Within a collision-limit estimate on ωB97M-V//PBE0-D3(BJ), the gas-phase reaction BCl3 → BCl2 + Cl (remark: not checked against measurements) is found to have a log₁₀ of the upper-bound high-pressure-limit rate coefficient in s⁻¹ at 200 °C of -38.1, a log₁₀ of the upper-bound high-pressure-limit rate coefficient in s⁻¹ at 300 °C of -28.4 and a log₁₀ of the upper-bound high-pressure-limit rate coefficient in s⁻¹ at 400 °C of -21.6. Within a collision-limit estimate on ωB97M(2)//PBE0-D3(BJ), the gas-phase reaction InMe2(nBu) → InMe2 + nBu (remark: not checked against measurements) is found to have a log₁₀ of the upper-bound high-pressure-limit rate coefficient in s⁻¹ at 200 °C of -8.6, a log₁₀ of the upper-bound high-pressure-limit rate coefficient in s⁻¹ at 300 °C of -3.6 and a log₁₀ of the upper-bound high-pressure-limit rate coefficient in s⁻¹ at 400 °C of -0.2. Within a collision-limit estimate on PBE0-D3(BJ), the gas-phase reaction MgCp(OtBu) → MgCp + OtBu (remark: not checked against measurements) is found to have a log₁₀ of the upper-bound high-pressure-limit rate coefficient in s⁻¹ at 200 °C of -22.6, a log₁₀ of the upper-bound high-pressure-limit rate coefficient in s⁻¹ at 300 °C of -15.2 and a log₁₀ of the upper-bound high-pressure-limit rate coefficient in s⁻¹ at 400 °C of -10.1. Within a collision-limit estimate on PBE0-D3(BJ), the gas-phase reaction MoCl5(OMe) → MoCl5 + OMe (remark: not checked against measurements) is found to have a log₁₀ of the upper-bound high-pressure-limit rate coefficient in s⁻¹ at 200 °C of -0.4, a log₁₀ of the upper-bound high-pressure-limit rate coefficient in s⁻¹ at 300 °C of 3.0 and a log₁₀ of the upper-bound high-pressure-limit rate coefficient in s⁻¹ at 400 °C of 5.3. the gas-phase reaction BiCl2I → BiCl2 + I was studied in a collision-limit estimate on ωB97M(2)//PBE0-D3(BJ) (remark: not checked against measurements), where its log₁₀ of the upper-bound high-pressure-limit rate coefficient in s⁻¹ at 200 °C equals -4.9, its log₁₀ of the upper-bound high-pressure-limit rate coefficient in s⁻¹ at 300 °C equals -1.2 and its log₁₀ of the upper-bound high-pressure-limit rate coefficient in s⁻¹ at 400 °C equals 1.4. Within a collision-limit estimate on PBE0-D3(BJ), the gas-phase reaction Mn(iPr-fmd)2 → Mn(iPr-fmd) + iPr-fmd (iPr-fmd: N,N'-diisopropylformamidinato) (remark: not checked against measurements) is found to have a log₁₀ of the upper-bound high-pressure-limit rate coefficient in s⁻¹ at 200 °C of -21.5, a log₁₀ of the upper-bound high-pressure-limit rate coefficient in s⁻¹ at 300 °C of -14.1 and a log₁₀ of the upper-bound high-pressure-limit rate coefficient in s⁻¹ at 400 °C of -8.8. Within a collision-limit estimate on CCSD(T)//PBE0-D3(BJ), the gas-phase reaction SnMe3(NCO) → SnMe3 + NCO (remark: not checked against measurements) is found to have a log₁₀ of the upper-bound high-pressure-limit rate coefficient in s⁻¹ at 200 °C of -27.4, a log₁₀ of the upper-bound high-pressure-limit rate coefficient in s⁻¹ at 300 °C of -19.5 and a log₁₀ of the upper-bound high-pressure-limit rate coefficient in s⁻¹ at 400 °C of -14.0. Within a collision-limit estimate on CCSD(T)//PBE0-D3(BJ), the gas-phase reaction GaMe2(nBu) → GaMe2 + nBu (remark: not checked against measurements) is found to have a log₁₀ of the upper-bound high-pressure-limit rate coefficient in s⁻¹ at 200 °C of -13.8, a log₁₀ of the upper-bound high-pressure-limit rate coefficient in s⁻¹ at 300 °C of -7.9 and a log₁₀ of the upper-bound high-pressure-limit rate coefficient in s⁻¹ at 400 °C of -3.7. Within a collision-limit estimate on ωB97M(2)//PBE0-D3(BJ), the gas-phase reaction CoCl2(NCMe) → CoCl2 + MeCN (NCMe: acetonitrile) (remark: not checked against measurements) is found to have a log₁₀ of the upper-bound high-pressure-limit rate coefficient in s⁻¹ at 200 °C of 6.7, a log₁₀ of the upper-bound high-pressure-limit rate coefficient in s⁻¹ at 300 °C of 8.2 and a log₁₀ of the upper-bound high-pressure-limit rate coefficient in s⁻¹ at 400 °C of 9.3. Within a collision-limit estimate on PBE0-D3(BJ), the gas-phase reaction NbCl4(NEtMe) → NbCl4 + NEtMe (remark: not checked against measurements) is found to have a log₁₀ of the upper-bound high-pressure-limit rate coefficient in s⁻¹ at 200 °C of -6.2, a log₁₀ of the upper-bound high-pressure-limit rate coefficient in s⁻¹ at 300 °C of -1.7 and a log₁₀ of the upper-bound high-pressure-limit rate coefficient in s⁻¹ at 400 °C of 1.4. the gas-phase reaction [Mo(OiPr)4]2 → 2 Mo(OiPr)4 was studied in a collision-limit estimate on PBE0-D3(BJ) (remark: not checked against measurements; a ground state's spin is unsure), where its log₁₀ of the upper-bound high-pressure-limit rate coefficient in s⁻¹ at 200 °C equals 2.9, its log₁₀ of the upper-bound high-pressure-limit rate coefficient in s⁻¹ at 300 °C equals 6.4 and its log₁₀ of the upper-bound high-pressure-limit rate coefficient in s⁻¹ at 400 °C equals 8.7. the gas-phase reaction LuF3 → LuF2 + F was studied in a collision-limit estimate on PBE0-D3(BJ) (remark: not checked against measurements), where its log₁₀ of the upper-bound high-pressure-limit rate coefficient in s⁻¹ at 200 °C equals -50.0, its log₁₀ of the upper-bound high-pressure-limit rate coefficient in s⁻¹ at 300 °C equals -38.3 and its log₁₀ of the upper-bound high-pressure-limit rate coefficient in s⁻¹ at 400 °C equals -30.1. the gas-phase reaction Rh(Me-amd)(CO)2 → Rh(Me-amd)(CO) + CO (Me-amd: N,N'-dimethylacetamidinato) was studied in a collision-limit estimate on ωB97M-V//PBE0-D3(BJ) (remark: not checked against measurements), where its log₁₀ of the upper-bound high-pressure-limit rate coefficient in s⁻¹ at 200 °C equals -3.7, its log₁₀ of the upper-bound high-pressure-limit rate coefficient in s⁻¹ at 300 °C equals 0.1 and its log₁₀ of the upper-bound high-pressure-limit rate coefficient in s⁻¹ at 400 °C equals 2.7. Within a collision-limit estimate on CCSD(T)//PBE0-D3(BJ), the gas-phase reaction Sc(iBu)Cl2 → ScCl2 + iBu (remark: not checked against measurements) is found to have a log₁₀ of the upper-bound high-pressure-limit rate coefficient in s⁻¹ at 200 °C of -14.0, a log₁₀ of the upper-bound high-pressure-limit rate coefficient in s⁻¹ at 300 °C of -8.1 and a log₁₀ of the upper-bound high-pressure-limit rate coefficient in s⁻¹ at 400 °C of -3.9. the gas-phase reaction ClF3 → ClF2 + F was studied in a collision-limit estimate on ωB97M-V//PBE0-D3(BJ) (remark: not checked against measurements), where its log₁₀ of the upper-bound high-pressure-limit rate coefficient in s⁻¹ at 200 °C equals -4.4, its log₁₀ of the upper-bound high-pressure-limit rate coefficient in s⁻¹ at 300 °C equals -0.6 and its log₁₀ of the upper-bound high-pressure-limit rate coefficient in s⁻¹ at 400 °C equals 2.0. Within a collision-limit estimate on CCSD(T)//PBE0-D3(BJ), the gas-phase reaction BH3(OMe2) → BH3 + Me2O (remark: not checked against measurements) is found to have a log₁₀ of the upper-bound high-pressure-limit rate coefficient in s⁻¹ at 200 °C of 8.7, a log₁₀ of the upper-bound high-pressure-limit rate coefficient in s⁻¹ at 300 °C of 10.2 and a log₁₀ of the upper-bound high-pressure-limit rate coefficient in s⁻¹ at 400 °C of 11.2. the gas-phase reaction Al(SiMe3)3 → Al(SiMe3)2 + SiMe3 was studied in a collision-limit estimate on PBE0-D3(BJ) (remark: not checked against measurements), where its log₁₀ of the upper-bound high-pressure-limit rate coefficient in s⁻¹ at 200 °C equals -10.1, its log₁₀ of the upper-bound high-pressure-limit rate coefficient in s⁻¹ at 300 °C equals -5.0 and its log₁₀ of the upper-bound high-pressure-limit rate coefficient in s⁻¹ at 400 °C equals -1.4. the gas-phase reaction ZrF2(OH)2 → ZrF(OH)2 + F was studied in a collision-limit estimate on ωB97M-V//PBE0-D3(BJ) (remark: not checked against measurements), where its log₁₀ of the upper-bound high-pressure-limit rate coefficient in s⁻¹ at 200 °C equals -54.9, its log₁₀ of the upper-bound high-pressure-limit rate coefficient in s⁻¹ at 300 °C equals -42.4 and its log₁₀ of the upper-bound high-pressure-limit rate coefficient in s⁻¹ at 400 °C equals -33.7. Within a collision-limit estimate on ωB97M(2)//PBE0-D3(BJ), the gas-phase reaction Bi(OH) → Bi + OH (remark: not checked against measurements) is found to have a log₁₀ of the upper-bound high-pressure-limit rate coefficient in s⁻¹ at 200 °C of -14.2, a log₁₀ of the upper-bound high-pressure-limit rate coefficient in s⁻¹ at 300 °C of -9.1 and a log₁₀ of the upper-bound high-pressure-limit rate coefficient in s⁻¹ at 400 °C of -5.5. Within a collision-limit estimate on r2SCAN-D4//PBE0-D3(BJ), the gas-phase reaction GaHBr2 → GaHBr + Br (remark: not checked against measurements) is found to have a log₁₀ of the upper-bound high-pressure-limit rate coefficient in s⁻¹ at 200 °C of -22.8, a log₁₀ of the upper-bound high-pressure-limit rate coefficient in s⁻¹ at 300 °C of -15.9 and a log₁₀ of the upper-bound high-pressure-limit rate coefficient in s⁻¹ at 400 °C of -11.0. Within a collision-limit estimate on r2SCAN-D4//PBE0-D3(BJ), the gas-phase reaction MoO2Br2 → MoOBr2 + O (remark: not checked against measurements) is found to have a log₁₀ of the upper-bound high-pressure-limit rate coefficient in s⁻¹ at 200 °C of -50.4, a log₁₀ of the upper-bound high-pressure-limit rate coefficient in s⁻¹ at 300 °C of -38.5 and a log₁₀ of the upper-bound high-pressure-limit rate coefficient in s⁻¹ at 400 °C of -30.1. Within a collision-limit estimate on ωB97M-V//PBE0-D3(BJ), the gas-phase reaction MoCl5(PH3) → MoCl5 + PH3 (remark: not checked against measurements) is found to have a log₁₀ of the upper-bound high-pressure-limit rate coefficient in s⁻¹ at 200 °C of 10.2, a log₁₀ of the upper-bound high-pressure-limit rate coefficient in s⁻¹ at 300 °C of 11.3 and a log₁₀ of the upper-bound high-pressure-limit rate coefficient in s⁻¹ at 400 °C of 12.1. Within a collision-limit estimate on r2SCAN-D4//PBE0-D3(BJ), the gas-phase reaction In(NEtMe) → In + NEtMe (remark: not checked against measurements; spin-orbit coupling is treated only roughly) is found to have a log₁₀ of the upper-bound high-pressure-limit rate coefficient in s⁻¹ at 200 °C of -8.7, a log₁₀ of the upper-bound high-pressure-limit rate coefficient in s⁻¹ at 300 °C of -4.4 and a log₁₀ of the upper-bound high-pressure-limit rate coefficient in s⁻¹ at 400 °C of -1.3. Within a collision-limit estimate on ωB97M(2)//PBE0-D3(BJ), the gas-phase reaction AsMe2 → AsMe + Me (remark: not checked against measurements) is found to have a log₁₀ of the upper-bound high-pressure-limit rate coefficient in s⁻¹ at 200 °C of -10.7, a log₁₀ of the upper-bound high-pressure-limit rate coefficient in s⁻¹ at 300 °C of -5.8 and a log₁₀ of the upper-bound high-pressure-limit rate coefficient in s⁻¹ at 400 °C of -2.4.